Simulation summary

r2SCAN+U+rVV10 gives MnNpI6 [P-31m] an average Mn Bader charge of 1.18 e, an average Np Bader charge of 1.88 e and an average I Bader charge of -0.51 e.
r²SCAN gives CaPd9Bi2 [P4/mmm] an average Ca Bader charge of 1.33 e, an average Pd Bader charge of -0.31 e and an average Bi Bader charge of 0.72 e.
r²SCAN predicts that Ni4Cu3Ga2 [P-3m1] has an average Ni Bader charge of -0.18 e, an average Cu Bader charge of 0.00 e and an average Ga Bader charge of 0.37 e.
r2SCAN+U+rVV10 predicts that KTiVCl6 [C2/c] has an average K Bader charge of 0.88 e, an average Ti Bader charge of 1.93 e, an average V Bader charge of 1.46 e and an average Cl Bader charge of -0.71 e.
r2SCAN+rVV10 predicts that SrIn2As2 [P2/m] has an average Sr Bader charge of 1.45 e, an average In Bader charge of 0.55 e and an average As Bader charge of -1.27 e.
r²SCAN gives Ti6FeCo [Amm2] an average Ti Bader charge of 0.70 e, an average Fe Bader charge of -2.11 e and an average Co Bader charge of -2.10 e.
r²SCAN gives Sc2RhAu [P4/mmm] an average Sc Bader charge of 1.62 e, an average Rh Bader charge of -1.70 e and an average Au Bader charge of -1.53 e.
r²SCAN gives Y5HfP6 [C2/m] an average Y Bader charge of 1.82 e, an average Hf Bader charge of 1.96 e and an average P Bader charge of -1.85 e.
r²SCAN gives Sc6MnPd5 [Immm] an average Sc Bader charge of 1.56 e, an average Mn Bader charge of -0.59 e and an average Pd Bader charge of -1.75 e.
r2SCAN+rVV10 gives InCl4 [C2/m] an average In Bader charge of 1.74 e and an average Cl Bader charge of -0.44 e.
r²SCAN gives Gd3Ni6Al2 [Im-3m] an average Gd Bader charge of 1.23 e, an average Ni Bader charge of -1.00 e and an average Al Bader charge of 1.16 e.
r²SCAN gives La4MgIn3 [I4/mmm] an average La Bader charge of 1.11 e, an average Mg Bader charge of -0.19 e and an average In Bader charge of -1.41 e.